First-principles data

rSCAN run on Hg3CdS2Se2 in Cmm2, on the lattice of Hg3ZnS2Se2 (remark: doubtful: the gap is so narrow that the bands may be crossed or inverted) finished: calculated band gap = 0.04 eV
HSE06 run on PbNiO3 in R-3 (remark: doubtful: it relaxed to a cell whose proportions differ from the given one's by over 8%) finished: calculated band gap = 2.11 eV